Computed values

crystal, system, theory, remark, imaginary wavenumber with the rest of the glass held still [cm-1], distance from the attacked B to the leaving N [Å], distance from the attacked B to the molecule's Br [Å], distance from the molecule's Br to the transferred H [Å], distance from the leaving N to the transferred H [Å]
"a-SiBCN (8 at.% H, Si28B24N54C8H10 supercell)", "reaction B-N + HBr → B-Br + H-N of one molecule with one B-N bond, at one 1.43 Å bond picked as typical, with the attacked B bonded to 2 N and 1 C, and the leaving N to 2 B and 1 Si at angles of 107° and 120° to the bond, at the transition state", r2SCAN+rVV10, the glass is a bond-switching model; the highest of 2 saddles; the attacked bond doesn't fully break, 100, 1.47, 3.08, 1.54, 1.71